Computed values

Crystal & Case & Method & Remark & Result \\
\hline
the reaction Rh(acac)(cod)* + O* → Rh(cyclo[CH2CH2CHCHCH2CHCHCH])(acac)* + OH* on Rh(111) & acac: acetylacetonate, cod: 1,5-cyclooctadiene & harmonic transition-state theory on r2SCAN+rVV10//rev-vdW-DF2 & the same calculation in rev-vdW-DF2 missed its lab check on barriers; the slab's lower magnetic state isn't used & log10 k_fwd (s⁻¹ per site, unit coverages) at 200 °C -3.0; log10 k_fwd (s⁻¹ per site, unit coverages) at 300 °C -0.2; log10 k_fwd (s⁻¹ per site, unit coverages) at 400 °C 1.9; common logarithm of the rate constant of the back reaction in s⁻¹ per site, at 300 °C and unit coverages -2.4 \\
wurtzite Al0.67Sc0.33N with Mg on 4.17% of the cation sites and Ti on 4.17% of the cation sites & stress-free, one quasi-random Al28Sc16Ti2Mg2N48 cell, single domain & DFT-LDA & the same calculation in r2SCAN+rVV10 missed its lab check & piezoelectric coefficient d33 51.7 pm/V; piezoelectric coefficient d31 -17.8 pm/V; piezoelectric coefficient d15 -2.2 pm/V; d33,f with in-plane substrate clamping, along c 19.87 pm/V \\
reactant complex of the gas-phase ligand exchange RuOF4 + SiH3N(CH3)2 → RuO(N(CH3)2)F3 + SiH3F & singlet & ωB97X-D3(BJ) & - & molar entropy at 298 K and 1 bar referenced to the isolated reactants -187.5 J/(mol K); sum of Hirshfeld charges on the atoms of the first reactant -0.20 e \\
amorphous InGaZnO4 of low density (5.24 g/cm³) & O atom (bonded to 2 Ga and 1 Zn at 1.81 to 2.12 Å), defect-free, quenched sample 6 & r2SCAN meta-GGA & such values missed their lab check; a learned potential made the glass & ¹⁷O quadrupolar coupling constant C_Q 5.55 MHz; EFG asymmetry parameter η 0.15 \\